First-principles data

Crystal, Space group, Theory, Result
RbLiPbF6, P-31c, DFT (r2SCAN), electron density of states mass 1.2 m_e; effective density of conduction states at 300 K 3.5e+19 per cm³; distance to the next conduction band 0.07 eV; hole mass 27 m_e; hole density of states mass 34 m_e; effective density of valence states at 300 K 4.9e+21 per cm³
BaAuSn₂, "Cmcm, #63", DFT (r2SCAN), shear modulus 25.1 GPa; Young's modulus 64.9 GPa; Poisson ratio 0.29; density 8.07 g/cm³; hydrostatic bulk modulus 51.2 GPa; universal anisotropy index 0.36
C6H11BrN2O, P-1, r²SCAN+rVV10, mean Bader charge (C) 0.25 e; mean Bader charge (H) 0.28 e; mean Bader charge (O) -1.23 e; mean Bader charge (N) -1.34 e; mean Bader charge (Br) -0.74 e
YRhIr2B2, Cmmm, DFT (r2SCAN), shear modulus 126 GPa; Young's modulus 323 GPa; Poisson ratio 0.28; density 12.5 g/cm³; hydrostatic bulk modulus 248 GPa; universal anisotropy index 0.42